r²SCAN+rVV10 predicts that a surface O atom (bonded to O and 3 La; 2.7 Å below the adsorbate-free surface's top heavy atom) beside reacted XeF2 (split into Xe (with no bond to the surface) and 2 × F (on La)) on hydroxylated hexagonal La<sub>2</sub>O<sub>3</sub>(0001) with a surface OH concentration of 10.0 × 10¹⁴ cm⁻² (adsorbed at an areal density of 0.83/nm²) (remark: one of several forms of this termination; the surface is metastable, as it has a lower form; other products may be lower) has an O–O bond length of 1.46 angstrom, a smallest bonded O–La distance of 2.41 angstrom and a longest O–La bond length of 2.56 angstrom.